Relaxed structures from a DFT study of these cases:
- perovskite BaTiO3 with 2 Pb for Ba in 8 formula units; one quasi-random cell, stress-free
- perovskite PbTiO3; stress-free

They can include metastable forms, forms that only their symmetry keeps from distorting, and reference structures, such as a clean host or a free molecule. Many lattices were held, and may come from another functional. Learned potentials proposed many of the starting structures, and made any amorphous part.

A crystal, started in the perovskite structure (Ba3PbTi4O12), relaxed in PBEsol with the lattice free:
{"group": "Cm", "cell": {"a": 11.187, "b": 11.179, "c": 4.034, "beta": 90.28}, "sites": [["Ba", "2a", 0.0001, 0.5, 0.0074], ["Ba", "4b", 0.2507, 0.2494, 0.0055], ["O", "2a", 0.2545, 0, 0.9764], ["O", "2a", 0.2557, 0.5, 0.9788], ["O", "4b", 0.0036, 0.2494, 0.9776], ["O", "4b", 0.1301, 0.1245, 0.4784], ["O", "4b", 0.131, 0.3754, 0.4894], ["O", "4b", 0.3803, 0.1267, 0.4886], ["O", "4b", 0.3812, 0.3759, 0.4772], ["Pb", "2a", 0.4962, 0.5, 0.0631], ["Ti", "2a", 0.2448, 0, 0.5228], ["Ti", "2a", 0.2479, 0.5, 0.523], ["Ti", "4b", 0.4975, 0.2507, 0.5233]]}

A crystal, started in the perovskite structure (Ba3PbTi4O12), relaxed in r2SCAN+rVV10 with the lattice free:
{"group": "Cm", "cell": {"a": 11.211, "b": 11.203, "c": 4.057, "beta": 90.28}, "sites": [["Ba", "2a", 0.0005, 0.5, 0.0074], ["Ba", "4b", 0.2509, 0.2494, 0.0052], ["O", "2a", 0.2537, 0, 0.9741], ["O", "2a", 0.2557, 0.5, 0.9765], ["O", "4b", 0.0034, 0.2489, 0.9753], ["O", "4b", 0.1296, 0.124, 0.4779], ["O", "4b", 0.131, 0.3754, 0.4899], ["O", "4b", 0.3801, 0.1269, 0.489], ["O", "4b", 0.3814, 0.3761, 0.4767], ["Pb", "2a", 0.4968, 0.5, 0.0667], ["Ti", "2a", 0.2449, 0, 0.5245], ["Ti", "2a", 0.2484, 0.5, 0.5249], ["Ti", "4b", 0.4977, 0.2509, 0.525]]}

A crystal, started in the perovskite structure (Ba3PbTi4O12), relaxed in LDA with the lattice free:
{"group": "Cm", "cell": {"a": 11.093, "b": 11.09, "c": 3.971, "beta": 90.14}, "sites": [["Ba", "2a", 0.0007, 0.5, 0.005], ["Ba", "4b", 0.2511, 0.2495, 0.0032], ["O", "2a", 0.2539, 0, 0.982], ["O", "2a", 0.2555, 0.5, 0.9837], ["O", "4b", 0.0034, 0.2491, 0.9829], ["O", "4b", 0.129, 0.1245, 0.4809], ["O", "4b", 0.1301, 0.3751, 0.4907], ["O", "4b", 0.3793, 0.1263, 0.4902], ["O", "4b", 0.3804, 0.3761, 0.4803], ["Pb", "2a", 0.4975, 0.5, 0.0527], ["Ti", "2a", 0.2465, 0, 0.518], ["Ti", "2a", 0.2494, 0.5, 0.5179], ["Ti", "4b", 0.4988, 0.2509, 0.5182]]}
